Calculated properties

Formula & System & Method & Remark & Result \\
\hline
a-SiO2 & reaction Si-O + HCl → Si-Cl + H-O of one molecule with one Si-O bond, search over bonds of this kind, lowest result & rev-vdW-DF2 on r2SCAN+rVV10 geometries & the same calculation in r2SCAN+rVV10 missed its lab check on reaction energies; a learned potential made the glass & reaction energy relative to the gas-phase molecule and the pristine glass (negative = exothermic) -0.27 eV \\
amorphous InGaZnO4 & In atom (bonded to 5 O; 2.56 Å from the defect) at interstitial H (charge -1; as H on metal; nearest metals Zn at 1.7 Å, Zn at 1.7 Å, In at 2.6 Å, Ga at 3.3 Å and Zn at 3.3 Å) & LAK on r2SCAN geometries & such values missed their lab check, which had only other elements; a learned potential made the glass; usually not the lowest form at this charge & nuclear quadrupole interaction constant C_Q(¹¹⁵In) -326 MHz \\
amorphous HfO2 at zero adsorbate coverage & reaction Hf(acac)3* + Hacac(g) → Hf(acac)4* + H* (on O) at a top Hf atom (originally bonded to 5 O), cell area 1.19 nm² & rev-vdW-DF2//r2SCAN+rVV10 & not checked against measurements; a state may be metastable; crowded by its periodic images; one patch of a glass that a learned potential made & reaction energy of the ligand's uptake -0.60 eV \\